Calculations on Ti₃RhCo₈ in P2/m with LDA yield a near-Fermi-level density of states (DOS, window half-width ≈ 0.4 eV) of 1.491 states/eV per atom, a degree of spin polarisation around E_F of -10.28 % and a maximum spin magnetic moment on a single atom of 0.274 μ_B.
With AM05, we obtain for a neutral tantalum antisite on the tungsten site (site 2 of 2) in Ti₂TaW₂N₅ in P3m1 (40-site supercell) a near-Fermi-level density of states (DOS, window half-width ≈ 0.4 eV) of 0.418 states/eV per atom.
With PBEsol, we obtain for magnesium-site zinc in Sr₂MgAg in P4/mmm (1 out of 8) a near-Fermi-level density of states (DOS, window half-width ≈ 0.4 eV) of 0.793 states/eV per atom.
Calculations on a neutral tellurium vacancy defect in a sheet of Ti₂SiAsTe₂ (24-site supercell) with HISS yield a near-Fermi-level density of states (DOS, window half-width ≈ 0.4 eV) of 0.339 states/eV per atom.
With HSE06, we obtain for yttrium-site scandium (next to 2 Ir and 4 Te) in Y₄IrTe₃ in Cmmm (1 out of 16) a near-Fermi-level density of states (DOS, window half-width ≈ 0.4 eV) of 0.498 states/eV per atom.
Calculations on zinc-site gallium in BaSr₄Zn in P4/mmm (1 out of 4) with r2SCAN yield a near-Fermi-level density of states (DOS, window half-width ≈ 0.4 eV) of 1.129 states/eV per atom.
Calculations on cobalt-site tungsten in Co₃Si in P6₃/mmc (1 out of 18) with LDA yield a near-Fermi-level density of states (DOS, window half-width ≈ 0.4 eV) of 1.236 states/eV per atom.
Calculations on platinum-site copper (next to 2 B) in UPt₄B in P6/mmm (dopant: Cu, 12.5%) with r2SCAN yield a near-Fermi-level density of states (DOS, window half-width ≈ 0.4 eV) of 0.647 states/eV per atom, a degree of spin polarisation around E_F of 46.46 %, a total spin moment per cell of 5.351 μ_B and a maximum spin magnetic moment on a single atom of 2.540 μ_B.
With LDA, we obtain for a neutral indium vacancy defect (site 4 of 4) in In₉Sn₂Bi in P4/mmm (24-site supercell) a near-Fermi-level density of states (DOS, window half-width ≈ 0.4 eV) of 0.511 states/eV per atom.
Calculations on a neutral cobalt antisite on the ruthenium site (site 2 of 3) in Ca₂Ru₃CoGe₄ in P4̄m2 (30-site supercell) with SG4 yield a near-Fermi-level density of states (DOS, window half-width ≈ 0.4 eV) of 0.573 states/eV per atom.
Calculations on a neutral aluminum vacancy defect (site 3 of 5) in Ti₃CoAl₈ in P2/m (24-site supercell) with r2SCAN+rVV10 yield a near-Fermi-level density of states (DOS, window half-width ≈ 0.4 eV) of 0.530 states/eV per atom.
Calculations on Ni substituting for Au (next to 3 Au) in La2Au3Cu in Pmm2 (1 in 12) with WC yield a near-Fermi-level density of states (DOS, window half-width ≈ 0.4 eV) of 0.685 states/eV per atom.
Calculations on Ga substituting for Al (site 1 of 2) in WRu4Al3 in I4/mmm (1 in 12) with SOGGA yield a near-Fermi-level density of states (DOS, window half-width ≈ 0.4 eV) of 0.385 states/eV per atom.
With r2SCAN+D3(BJ)-ATM, we obtain for I substituting for S (site 1 of 6) in WVS3Se in P3m1 (1 in 18) a near-Fermi-level density of states (DOS, window half-width ≈ 0.4 eV) of 0.272 states/eV per atom, a degree of spin polarisation around E_F of -42.75 %, a total spin moment per cell of 5.015 μ_B and a maximum spin magnetic moment on a single atom of 0.845 μ_B.
Calculations on iron-site palladium (next to 8 Fe) in D03 Fe₃Si (dopant: Pd, 4.17%) with LDA yield a near-Fermi-level density of states (DOS, window half-width ≈ 0.4 eV) of 1.040 states/eV per atom, a degree of spin polarisation around E_F of 21.88 %, a total spin moment per cell of 32.55 μ_B and a maximum spin magnetic moment on a single atom of 2.357 μ_B.
With r2SCAN+SOC, we obtain for magnesium-site cadmium (12-fold site) in BaMg₆Al₂ in P4/mmm (1 out of 48) a near-Fermi-level density of states (DOS, window half-width ≈ 0.4 eV) of 0.402 states/eV per atom.
With SOGGA, we obtain for a neutral P interstitial in SbP in P-1 (36-atom cell) a near-Fermi-level density of states (DOS, window half-width ≈ 0.4 eV) of 0.227 states/eV per atom.
With PBEsol, we obtain for a neutral hafnium antisite on the niobium site in HfTa₂NbN₄ in P3m1 (32-site supercell) a near-Fermi-level density of states (DOS, window half-width ≈ 0.4 eV) of 0.237 states/eV per atom.
Calculations on Pt₁₆Au₂Ag₉ in Cm (intermediate pair configuration) with r2SCAN yield a near-Fermi-level density of states (DOS, window half-width ≈ 0.4 eV) of 0.868 states/eV per atom and an E_int of the pair (< 0 for attraction) of 0.009 eV.
Calculations on a neutral tin vacancy defect (10-fold site) in MgYSn₂ in I4̄2m (32-site supercell) with HSE06 yield a near-Fermi-level density of states (DOS, window half-width ≈ 0.4 eV) of 0.289 states/eV per atom.
With r2SCAN, we obtain for a substitutional lutetium dopant in hcp Ru in P6₃/mmc (1 out of 36) a near-Fermi-level density of states (DOS, window half-width ≈ 0.4 eV) of 0.828 states/eV per atom.
With r2SCAN, we obtain for MnPd₂Au₃Ni₆ in Pmm2 a near-Fermi-level density of states (DOS, window half-width ≈ 0.4 eV) of 0.906 states/eV per atom, a degree of spin polarisation around E_F of -63.13 % and a maximum spin magnetic moment on a single atom of 3.737 μ_B.
Calculations on cobalt-site palladium in WMoIr₃Co₃ in P6̄m2 (1 out of 9) with r2SCAN yield a near-Fermi-level density of states (DOS, window half-width ≈ 0.4 eV) of 0.550 states/eV per atom, a degree of spin polarisation around E_F of -0.71 %, a total spin moment per cell of 10.55 μ_B and a maximum spin magnetic moment on a single atom of 1.603 μ_B.
With PBEsol, we obtain for Sn4As3S in Cmmm a near-Fermi-level density of states (DOS, window half-width ≈ 0.4 eV) of 0.429 states/eV per atom.